A neutral hafnium self-interstitial (Hf_i) in Hf3AlCN in P-3m1, trigonal (48-atom supercell, elemental reference states) was studied in PBEsol, where its formation energy equals 2.04 eV. Within HSE06, a neutral Ag vacancy (12-fold site) in Ca6Ag16N in Im-3m (46-atom cell, from the pure elements) (remark: doubtful: it includes the strain energy of another functional's geometry) is found to have a formation energy of 0.84 eV. A neutral vacancy on the selenium sublattice (V_Se) (4-fold site) in ScZr4Se8 in R-3m, rhombohedral (26-atom supercell, elemental reference states) was studied in PET-OMAD-S (machine-learned potential), where its formation energy equals 3.71 eV. A neutral As vacancy (5-fold site) in HfZrGe2As2 in P4mm (24-atom cell, from the pure elements) was studied in HSE06 (remark: doubtful: it includes the strain energy of another functional's geometry), where its formation energy equals 2.38 eV. Neutral antisite silicon on the copper sublattice (Si_Cu) in ZrNbCu2Si4 in P4mm, tetragonal (32-atom supercell, elemental reference states) was studied in PET-OMat-S (machine-learned potential), where its formation energy equals 0.69 eV. A neutral vacancy on the germanium sublattice (V_Ge) (site 4 of 11) in SnGe11Si4 in P1, triclinic (32-atom supercell, elemental reference states) was studied in PBEsol, where its formation energy equals 2.42 eV. Within HSE06, neutral antisite mercury on the lithium sublattice (Hg_Li) in Li2HgBr4 in I-42m, tetragonal (35-atom supercell, elemental reference states) (remark: doubtful: it includes the strain energy of another functional's geometry) is found to have a formation energy of 3.54 eV. Within r2SCAN, a neutral vacancy on the gallium sublattice (V_Ga) (site 1 of 6) in Ga6P2AsSb3 in P1, triclinic (24-atom supercell, elemental reference states) (remark: doubtful) is found to have a formation energy of 3.10 eV. Within BEEF-vdW, a neutral La vacancy (15-fold site) in La3GaO in C2/m (30-atom cell, from the pure elements) (remark: doubtful: it includes the strain energy of another functional's geometry) is found to have a formation energy of 2.22 eV. A neutral vacancy on the titanium sublattice (V_Ti) (site 2 of 2) in NbTi2Mo2S10 in Cm, monoclinic (30-atom supercell, elemental reference states) was studied in r2SCAN+D3(BJ) (remark: doubtful: the cell, or its vacuum, may be too small for this result), where its formation energy equals 6.04 eV. A neutral vacancy on the palladium sublattice (V_Pd) (next to 6 Au, 2 In and 4 Pd) in Pd6Au5In in Immm, orthorhombic (36-atom supercell, elemental reference states) was studied in PBEsol, where its formation energy equals 1.03 eV. Within r2SCAN, a neutral vacancy on the sodium sublattice (V_Na) (site 2 of 2) in Na2YInI6 in R3, rhombohedral (30-atom supercell, elemental reference states) is found to have a formation energy of 2.92 eV.